DFT results

Q: What does r2SCAN+U give for BaMo(PO4)2 (space group P-3, trigonal)?
A: The convex hull distance ΔE_hull is 6 meV/atom and the ρ is 4.31 g/cc.

Q: What does r²SCAN give for Y8FeAg2 (space group C2/m, monoclinic)?
A: The largest sphere-integrated spin magnetic moment is 2.71 μB.

Q: What does r²SCAN give for MgZn6Al2 (space group Immm)?
A: The absolute value of the nuclear quadrupole coupling constant of aluminum is 3.43 MHz and the Al NQR frequency ν_NQR (highest line) is 0.955 MHz.

Q: What does r²SCAN give for ordered Sr1.5Ca1.5Pd2 (space group Amm2, orthorhombic)?
A: The imaginary part of the interband dielectric function at 0.5 eV is 60, the imaginary part of the interband dielectric function at 0.75 eV is 33, the imaginary part of the interband dielectric function at 1 eV is 33, the imaginary part of the interband dielectric function at 1.25 eV is 35, the imaginary part of the interband dielectric function at 1.5 eV is 21 and the imaginary part of the interband dielectric function at 2 eV is 11.

Q: What does r2SCAN+U give for CuMn3(PO4)4 (space group Pm, monoclinic)?
A: The net magnetization is 0.42 μB/atom.

Task: estimate the r2SCAN+rVV10 result for RbBeInCl4 (space group P21/m).
Answer: chlorine 3p band centre (filled states only, valence band top at zero) -2.38 eV

Q: What does r2SCAN+U give for PbPuO4 (space group Pbcm, orthorhombic)?
A: The magnetic polarization J is 0.26 T.

Task: estimate the r²SCAN result for Y3Mg3RhAu2 (space group P-62m, hexagonal).
Answer: energy width ΔE of the hyperbolic window 0.00 eV and ⟨ε2^inter⟩ (800–2500 nm) 41

Q: What does r²SCAN give for La3CeNd2N6 (space group C2/m)?
A: The imaginary part of the interband dielectric function at 3 eV is 5.4 and the imaginary part of the interband dielectric function at 5 eV is 3.4.

Task: estimate the r²SCAN result for KCuPO4·H2O (space group P21/c, monoclinic).
Answer: net magnetization 0.00 μB/atom

Task: estimate the r²SCAN result for BaPd9Ge2 (space group I41/amd, tetragonal).
Answer: nearest-neighbour bond length d(Pd–Ge) 2.57 Å and nearest-neighbour bond length d(Ba–Pd) 3.36 Å

Task: estimate the r²SCAN result for Zn2VN3 (space group Cmc21, orthorhombic).
Answer: Zn-site Vzz 1.95 ×10²¹ V/m², EFG asymmetry (Zn) 0.57, absolute value of the nuclear quadrupole coupling constant of zinc 5.74 MHz, Zn NQR frequency ν_NQR (highest line) 1.63 MHz, V-site Vzz -2.81 ×10²¹ V/m² and EFG asymmetry (V) 0.10

Q: What does r2SCAN+rVV10 give for Cs4PoO4 (space group P-1, triclinic)?
A: The calculated direct gap Eg,dir with spin-orbit coupling included is 2.47 eV.

Task: estimate the r2SCAN+rVV10 result for Tb10B2Br15 (space group P-1, triclinic).
Answer: ΔHf -1.78 eV per atom

Q: What does r²SCAN give for Hf2ZrNiPd3As4 (space group Pm, monoclinic)?
A: The plasma energy is 0.92 eV, the vF,rms is 2.23 ×10⁵ m/s, the electrical resistivity times electron MFP is 144 ×10⁻¹⁶ Ω m², the smallest principal plasma frequency is 0.61 eV, the largest principal plasma frequency is 1.15 eV and the product of bulk resistivity and mean free path (ρ0λ) along the optimal axis is 87.6 ×10⁻¹⁶ Ω m².

Task: estimate the r2SCAN+U result for Co3Mn5O16 (space group Cm, monoclinic).
Answer: magnetic polarization J 0.099 T

Task: estimate the r2SCAN shifted to the HSE06 gap result for Rb2Rh(CO3)2 (space group C2/m, monoclinic).
Answer: refractive index approximately perpendicular to (001) at a wavelength of 589 nm 1.63, refractive index at 589 nm for light polarized at 6° to a 1.67 and n (E ∥ b, λ = 589 nm) 1.94

Task: estimate the r²SCAN result for Y5AlSi5 (space group Cmcm).
Answer: second-order elastic constant C11 153 GPa, second-order elastic constant C12 53.5 GPa, second-order elastic constant C13 65.5 GPa, second-order elastic constant C22 195 GPa, second-order elastic constant C23 30.9 GPa and second-order elastic constant C33 180 GPa

Task: estimate the r2SCAN+U result for YAcPuO6 (space group P-31c).
Answer: n(Y 4d) per atom summed over filled states 1.1, yttrium 4d band centre (filled states only, valence band top at zero) -2.88 eV, n(Ac 6d) per atom summed over filled states 0.9, actinium 6d band centre (filled states only, valence band top at zero) -3.00 eV, n(Ac 5f) per atom summed over filled states 0.4 and actinium 5f band centre (filled states only, valence band top at zero) -2.30 eV

Task: estimate the r2SCAN+rVV10 result for CoSc6Te5 (space group C2/m, monoclinic).
Answer: Co-site Vzz 8.62 ×10²¹ V/m², EFG asymmetry (Co) 0.33, absolute value of the nuclear quadrupole coupling constant of cobalt 87.5 MHz and Co NQR frequency ν_NQR (highest line) 18.5 MHz

Task: estimate the HSE06 result for CsNaNbCl6 (space group P-31c).
Answer: calculated smallest direct band-gap energy Eg,dir 1.61 eV

Task: estimate the r²SCAN result for Y2Pd2Pt4P (space group I4/mmm, tetragonal).
Answer: CIE L* 76, CIELAB a* -1, color parameter b* 0.00 and CIELAB chroma C* 1

Task: estimate the r²SCAN result for MgZr2N3 (space group Pnma, orthorhombic).
Answer: volume per atom 11.6 Å^3/atom

Q: What does r²SCAN give for Ca2ScPt4Ge3 (space group P-4m2, tetragonal)?
A: The average Ca Bader charge is 1.44 e, the average Sc Bader charge is 1.58 e, the average Pt Bader charge is -1.19 e and the average Ge Bader charge is 0.10 e.

Task: estimate the r2SCAN+rVV10 shifted to the HSE06 gap result for C14H26Cl8Cu2N4O2 (space group P-1).
Answer: threshold energy for direct absorption of 1 per micrometer 3.31 eV, calculated absorption onset relative to the band gap 0.00 eV, threshold energy for direct absorption of 10 per micrometer 3.35 eV, direct absorption coefficient at 589 nm 0.00 per μm and ideal solar conversion efficiency of a 0.5 micron thick PV cell without phonon-assisted absorption 1.3 %

Q: What does r²SCAN give for BaPdAu (space group P-6m2, hexagonal)?
A: The mean Bader atomic volume of barium is 26.4 Å³, the mean Bader atomic volume of palladium is 26.1 Å³ and the mean Bader atomic volume of gold is 29.3 Å³.

Q: What does r²SCAN give for CaRuIrB2 (space group I-4m2, tetragonal)?
A: The absolute value of the nuclear quadrupole coupling constant of ruthenium is 151 MHz, the Ru NQR frequency ν_NQR (highest line) is 45.2 MHz, the B-site Vzz is 1.89 ×10²¹ V/m², the EFG asymmetry (B) is 0.02, the absolute value of the nuclear quadrupole coupling constant of boron is 1.85 MHz and the B NQR frequency ν_NQR (highest line) is 0.926 MHz.

Task: estimate the r²SCAN result for PbPdUO6 (space group P-31c, trigonal).
Answer: volume per atom 15.1 Å^3/atom

Task: estimate the r²SCAN result for Hf2Ga (space group I4/mcm, tetragonal).
Answer: optical absorption per unit volume of a small spherical particle in water between 400 and 700 nm 15 μm²/μm³ and optical absorption per unit volume of a small spherical particle in water between 700 and 1350 nm 7.9 μm²/μm³

Q: What does r²SCAN give for NaYPd6O8 (space group Pm-3, cubic)?
A: The ε′(633 nm) is 0.57 and the imaginary part of the relative permittivity at 633 nm is 13.

Task: estimate the r²SCAN result for K3TcO4 (space group Pmn21, orthorhombic).
Answer: Tc-site Vzz 8.76 ×10²¹ V/m², EFG asymmetry (Tc) 0.36, absolute value of the nuclear quadrupole coupling constant of technetium 27.3 MHz and Tc NQR frequency ν_NQR (highest line) 4.51 MHz

Q: What does r²SCAN give for Zr2RuAl3 (space group P63/mmc, hexagonal)?
A: The G-modulus is 93.0 GPa, the Young's modulus is 230 GPa, the Poisson ratio (ν) is 0.24, the ρ is 5.90 g/cc, the K is 145 GPa and the universal anisotropy index A^U is 0.10.